First-principles data

Formula	Space group	Theory	Result
Ca3In4Sn	Cmcm, no. 63	r2SCAN+rVV10	bulk modulus K 44 GPa
Sr4Zr3TiO12	P-1	HSE06 hybrid DFT	computed band gap 4.26 eV